Formula; Space group; Case; Functional; Defect formation energy [eV]
Zr₃InN₂; P6₃/mmc; neutral Zr antisite on the In site, 36-atom cell, μ_i = μ_i(pure element); PET-OMat-S (machine-learned potential); 0.9